Relaxed structures from a DFT study of these cases:
- bulk polar (Pca21) ZrO2; stress-free
- bulk hcp Ru; stress-free
- a shorted capacitor of polar (Pca21) ZrO2 (111) between Ru(0001) electrodes; 6 cation planes thick, hcp Ru strained to fit the film, abrupt single-domain model

They can include metastable forms, forms that only their symmetry keeps from distorting, and reference structures, such as a clean host or a free molecule. Many lattices were held, and may come from another functional. Learned potentials proposed many of the starting structures, and made any amorphous part.

A periodic stack of film and electrode (47 O, 42 Ru and 24 Zr atoms), relaxed in r2SCAN+rVV10 with its third lattice vector free:
113
Lattice="-3.5037 6.2559 0 -7.3049 0 0 1.4554 1.5037 30.8102" pbc="T T T"
Zr -8.951 3.319 0.041
O -3.591 2.034 0.466
O -9.001 5.535 0.849
O -6.894 2.702 1.022
O -0.494 0.326 1.893
O -4.719 3.784 1.959
O -6.886 6.274 2.047
O -1.856 3.279 2.159
Zr -3.574 2.081 2.48
Zr -7.37 2.138 2.888
Zr -8.77 5.36 2.928
Zr -5.265 5.381 3.061
O -5.399 1.308 3.213
O -7.113 4.172 3.508
O -1.935 1.318 3.811
O -3.292 4.864 3.905
O -8.345 5.755 5.038
O -7.014 2.148 5.119
O -5.462 5.374 5.206
O -1.91 3.253 5.727
Zr -7.161 4.17 5.74
Zr -1.59 1.196 5.946
Zr -3.544 4.387 5.923
Zr -5.404 1.15 6.092
O -5.159 3.237 6.53
O -3.338 6.3 6.492
O -3.416 0.991 6.745
O -7.693 4.617 7.618
O -0.972 1.744 7.903
O -3.155 4.298 8.049
O -5.517 1.218 8.167
O -5.35 5.432 8.524
Zr -3.406 6.311 8.801
Zr -7.158 6.36 8.848
Zr -5.035 3.335 8.891
Zr -1.504 3.37 9.032
O -3.323 2.115 9.373
O -8.867 5.478 9.746
O -6.833 3.12 9.786
O -0.52 0.583 10.585
O -4.387 3.97 10.724
O -6.684 6.329 10.934
O -1.677 3.353 11.14
O -5.351 1.308 11.54
Zr -3.393 2.158 11.643
Zr -7.169 2.229 11.816
Zr -8.518 5.414 11.904
Zr -5.015 5.477 12.049
O -6.747 4.23 12.385
O -1.653 1.337 12.702
O -3.042 5.408 12.761
O -4.118 2.919 13.306
O -7.768 6.135 13.73
O -6.763 2.174 13.906
O -5.158 5.538 14.204
O -1.481 3.612 14.266
Zr -6.919 4.329 14.718
Zr -1.191 1.326 14.823
Zr -5.046 1.384 14.844
Zr -3.352 4.283 14.754
O -3.094 1.85 15.4
O -2.881 6.356 15.388
O -5.18 3.412 15.503
Ru -3.209 1.503 17.448
Ru -9.543 6.75 17.419
Ru -0.675 2.431 17.493
Ru -5.335 3.335 17.516
Ru -7.424 5.059 17.463
Ru -4.766 5.969 17.526
Ru -2.652 4.17 17.56
Ru -4.863 1.765 19.481
Ru -6.913 3.591 19.545
Ru -6.316 6.248 19.521
Ru -3.682 7.153 19.53
Ru -2.217 2.663 19.553
Ru -4.256 4.464 19.559
Ru -1.631 5.364 19.563
Ru -3.313 1.484 21.617
Ru -0.656 2.383 21.634
Ru -5.341 3.263 21.62
Ru -2.702 4.172 21.638
Ru -7.377 5.075 21.631
Ru -4.758 5.968 21.631
Ru -9.425 6.867 21.625
Ru -2.216 2.666 23.748
Ru -4.278 4.453 23.744
Ru -4.854 1.77 23.764
Ru -6.912 3.575 23.763
Ru -1.626 5.366 23.765
Ru -6.325 6.235 23.762
Ru -3.664 7.14 23.77
Ru -3.279 1.486 25.848
Ru -5.35 3.267 25.828
Ru -2.698 4.174 25.812
Ru -0.668 2.37 25.861
Ru -7.403 5.055 25.902
Ru -4.736 5.952 25.857
Ru -2.11 6.848 25.909
Ru -2.202 2.647 27.837
Ru -4.229 4.455 27.803
Ru -4.757 1.881 27.899
Ru -6.917 3.503 27.887
Ru -6.262 6.193 27.891
Ru -3.744 7.121 27.942
Ru -1.7 5.352 27.962
O -4.254 2.666 29.909
O 0.364 3.171 29.948
O -5.992 5.812 29.932
O -1.871 5.753 30.097
O -3.959 7.021 30.384
Zr -2.398 1.591 30.461
Zr -3.904 4.87 30.532
Zr -5.835 1.561 30.684
